First-principles data

Crystal  Space group  Case  Method  Remark  Result
ScTiN2  R-3m  -  PBEsol  -  formation energy from the elements -2.01 eV/atom
hexagonal ZrTa₂AlC₂  P6₃/mmc, #194  -  PET-OMAD-S (machine-learned potential)  -  B0 184 GPa
tetragonal MnCuZn₆  P4/mmm, #123  ε_biax = +1% in the (001) plane  r2SCAN  doubtful  energy difference ΔE with respect to the unstrained lattice 0.781 meV atom⁻¹
TaPd2Zn  P4/mmm  -  r2SCAN  -  resistivity ρ at 300 K 11.6 μΩ-cm